{"compound": "Li3NbS4", "space_group": "P-43m", "method": "r2SCAN+rVV10", "formation enthalpy [eV/atom]": -1.26}
{"compound": "Y2PdGe3", "space_group": "P6/mmm", "method": "DFT-r2SCAN", "formation enthalpy [eV/atom]": -0.88}
{"compound": "Li₅Tl₂", "space_group": "No. 166", "method": "DFT-PBEsol", "formation enthalpy [eV/atom]": -0.27}
{"compound": "RbAlCl₄", "space_group": "No. 88", "method": "r2SCAN+rVV10", "formation enthalpy [eV/atom]": -2.09}
{"compound": "AgScO", "space_group": "No. 129", "method": "DFT-r2SCAN", "formation enthalpy [eV/atom]": -2.10}
{"compound": "MgPd₂Cu", "space_group": "No. 139", "method": "DFT-r2SCAN", "formation enthalpy [eV/atom]": -0.48}
{"compound": "CaCCl", "space_group": "No. 12", "method": "DFT-r2SCAN", "formation enthalpy [eV/atom]": -1.43}
{"compound": "VS2", "space_group": "Ibam", "method": "DFT-r2SCAN", "formation enthalpy [eV/atom]": -0.91}
{"compound": "NaBaP", "space_group": "No. 189", "method": "r2SCANh", "formation enthalpy [eV/atom]": -1.00}
{"compound": "BaScInBr₆", "space_group": "No. 4", "method": "r2SCAN+rVV10", "formation enthalpy [eV/atom]": -1.89}
{"compound": "KIO2F2", "space_group": "P-4", "method": "DFT-r2SCAN", "formation enthalpy [eV/atom]": -1.54, "experiment": "KIO2F2 (Pca21): formation enthalpy = -876.6 kJ/mol (single crystal, 298 K)"}
{"compound": "Ra₃BaI₈", "space_group": "No. 221", "method": "r2SCAN+rVV10", "formation enthalpy [eV/atom]": -2.04}
{"compound": "Ga₂GeO₅", "space_group": "No. 2", "method": "DFT-r2SCAN", "formation enthalpy [eV/atom]": -1.97}
{"compound": "Sr₂Cu₂I", "space_group": "No. 166", "method": "DFT-r2SCAN", "formation enthalpy [eV/atom]": -0.67}
{"compound": "YPd₂Bi", "space_group": "No. 225", "method": "r2SCAN+rVV10", "formation enthalpy [eV/atom]": -0.78}
{"compound": "LaCo₂B₂C", "space_group": "No. 139", "system": "ISPIN = 1", "method": "DFT-r2SCAN", "formation enthalpy [eV/atom]": -0.27}